non-crystalline HfO2 carrying 6.7 OH per nm² of surface, surface Hf atom (bonded to 6 O, and to Cl of the adsorbate; 3.2 Å below the adsorbate-free surface's top heavy atom) beside intact adsorbed MoOCl4, adsorption density 0.84 nm⁻² by HSE06 ΔSCF on r2SCAN+rVV10 geometries (remark: its lab check passed, but had no case like this; one small patch, and a learned potential made the glass; its calibration, in a metal, may not carry over; at best metastable, as a reacted form is lower; a bond of the surface opens; less sure for a transition metal in a compound) -> Hf 4f7/2 binding energy (referenced to the vacuum level of the adsorbate-free surface, calibrated to one measured line) 21.12 eV